Calculated properties

Q: What does SG4 give for the orthorhombic ScZr2Bi(110) surface [Cmcm, No. 63] (8.3 Å film)?
A: The work function is 3.38 eV.

Task: estimate the GGA-PBEsol result for orthorhombic Ti2In3Al3 [Pmmm, No. 47].
Answer: calculated band gap 0.00 eV

Task: estimate the optB88-vdW result for Tl2ZrBr6 [C2/m].
Answer: electron effective mass 1.48 electron masses

Task: estimate the PBEsol+DMFT result for a neutral hafnium-on-iridium antisite (HfIr) in cubic HfTiFeIr [F-43m, No. 216] (32-atom cell).
Answer: largest lasting moment of a d shell in the paramagnet 0.893 μB and largest instantaneous moment of a d shell 1.862 μB

Q: What does PET-OMat-S (machine-learned potential) give for the tetragonal Li4OBr2(100) surface [I4/mmm, No. 139] (7.8 Å film)?
A: The surface energy is 0.31 J/m².

Task: estimate the r2SCAN+D4 result for a neutral O vacancy (site 2 of 2) in NaZnSO4F [C2/c] (32-atom cell, from the pure elements).
Answer: formation energy 3.09 eV

Task: estimate the r²SCAN result for neutral lithium in an interstitial position (Li_i) in trigonal TaMo2Si2C5 [P3m1, No. 156] (40-atom cell).
Answer: density of states within about 0.4 eV of the Fermi level 0.442 states/eV per atom

Task: estimate the TM result for the tetragonal Hf2Ni(100) surface [I4/mcm, No. 140] (9.5 Å film) (remark: doubtful: it includes the strain energy of another functional's geometry).
Answer: surface energy 2.58 J/m²